Calculated properties

Cd6SnSi5P9As3 in P1, middle pair by DFT-PBEsol -> pair association energy (negative favors association) -0.068 eV